the reaction CH3OH* + O* → CH3O* + OH* on Mo(111) was studied in r2SCAN+rVV10//rev-vdW-DF2 (remark: the same calculation in rev-vdW-DF2 missed its lab check; a lower minimum lies just before the saddle; the top lies below the separated reactants or products), where its energy barrier measured from the isolated adsorbed reactants equals -0.26 eV.

Within r2SCAN+rVV10//rev-vdW-DF2, RuCl4(a) + Si(CH3)3(a) → RuCl3(a) + SiCl(CH3)3(a) on a Ru(0001) surface (remark: the same calculation in rev-vdW-DF2 missed its lab check; close to its periodic image, so may depend on the cell's size; the barrier may be too low, as DFT didn't follow the whole path; only an estimate, as no saddle converged) is found to have an energy barrier measured from the isolated adsorbed reactants of 2.89 eV.